Calculated properties

hybrid DFT (HSE06) gives cubic Li2ZnTi3O8 [P213] (biaxially strained by +1.6% in the (001) plane) a calculated VBM–CBM gap of 4.93 eV.
vdW-DF-C09 predicts that tetragonal Pd7In [I4/mmm] has a calculated VBM–CBM gap of 0.00 eV.
hybrid DFT (HSE06) gives tetragonal CrCu2 [I4/mmm] (remark: not the ground state; doubtful) a calculated VBM–CBM gap of 0.00 eV.
DFT (r2SCAN) gives RuPtCoAl3 [P4mm] (-1.5% biaxial strain in the (001) plane) a calculated VBM–CBM gap of 0.00 eV.